{"formula": "RbAu3Se2", "sg": "P-3m1", "xc": "r²SCAN+rVV10", "EFG V_zz (Au) [×10²¹ V/m²]": -37.7, "(V_xx − V_yy)/V_zz at the Au site": 0.13}
{"formula": "Ag4P2S7", "sg": "C2/c", "case": "negative charge carriers (e⁻)", "xc": "HSE06 with spin–orbit coupling", "300 K Seebeck coefficient when doped to 1e+21 carriers per cubic centimeter [uV/K]": -38}
{"formula": "Na2PtSe2", "sg": "Cmc2_1", "case": "point defect Mg_Na, site at 0 0.06 0, multiplicity 4, Wyckoff letter a", "xc": "HSE06 hybrid DFT", "(1-/1+) charge transition level above the VBM [eV]": 1.66, "(1-/1+) charge transition level below the CBM [eV]": 0.17}
{"formula": "TiSn2O4", "sg": "P4_2/mbc", "case": "point defect Sn_i, in the growth regime where the defect forms most readily", "xc": "r²SCAN with HSE06 band edges", "remark": "further charges may be stable", "formation energy in the +4 charge state with the Fermi level at the valence band maximum [eV]": -0.91, "formation energy in the +3 charge state with the Fermi level at the valence band maximum [eV]": 0.05, "formation energy in the +2 charge state with the Fermi level at the valence band maximum [eV]": 0.81}
{"formula": "monoclinic hafnium dioxide", "case": "C_O–Ba_Hf", "xc": "HSE06 hybrid DFT", "remark": "the host may rearrange around Ba_Hf–C_O(+6); Ba_Hf–C_O(+6) may not be converged; the host may rearrange around Ba_Hf(+1); a lower state of Ba_Hf(+1) may be missing; the host may rearrange around C_O(+6); C_O(+6) may not be converged", "pairing energy (positive means attraction) for Fermi level at the host's own trapped hole's level [eV]": 1.28}
{"formula": "Co2Pd", "sg": "P-3m1", "xc": "r²SCAN with spin–orbit coupling", "palladium orbital moment m_orb for S ∥ a [Bohr magnetons]": 0.029}
{"formula": "ZnBeTe2", "sg": "Pmn21", "case": "Mn on Zn's site, in the growth that favours it most", "xc": "r²SCAN+rVV10 with HSE06 band edges", "formation energy with the Fermi level at midgap [eV]": 0.26}
{"formula": "Rb8Br3Cl4", "sg": "C2/m", "xc": "r²SCAN+rVV10", "magnetization M [μ_B/atom]": 0.00}
{"formula": "K2NpSnBr8", "sg": "P2/m", "xc": "HSE06 hybrid DFT", "computed lowest direct bandgap [eV]": 1.51}
{"formula": "alpha-zinc pyrovanadate", "sg": "C2/c", "case": "point defect Al_Zn, in the growth regime where the defect forms most readily", "xc": "r²SCAN with HSE06 band edges", "remark": "further charges may be stable", "formation energy with the Fermi level at midgap [eV]": -0.40}
{"formula": "Sc3IrO", "sg": "R-3c", "case": "Mössbauer signal from 193Ir nuclei", "xc": "r2SCAN meta-GGA", "quadrupole splitting (QS) at the Ir site [mm/s]": -4.77, "EFG V_zz (Ir) [×10²¹ V/m²]": -30.9, "(V_xx − V_yy)/V_zz at the Ir site": 0.00}
{"formula": "Ca8Pt2Bi", "sg": "C2/m", "xc": "r2SCAN meta-GGA", "EFG V_zz (Pt) [×10²¹ V/m²]": -7.65, "(V_xx − V_yy)/V_zz at the Pt site": 0.69}